Computed values

With transition-state theory on HSE06-D3(BJ)//r2SCAN+rVV10 with a ωB97M-V cluster correction, we obtain for the etch step (*O)2SiF2 + F(g) → (*O)SiF3 + *O• (F• breaking the Si-O back bond, from the Si side) on α-quartz SiO2(0001) with 9.7 F per nm² (1.44 nm² cell) (remark: r2SCAN+rVV10 missed its lab check on barriers; semilocal DFT tends to lower or remove radicals' barriers) a log10 r (r in s⁻¹ per free site) from the gas phase at 1 Torr, 25 °C of -11.1, a log10 r (r in s⁻¹ per free site) from the gas phase at 1 Torr, 250 °C of -4.7 and a log10 r (r in s⁻¹ per free site) from the gas phase at 1 Torr, 600 °C of -1.3.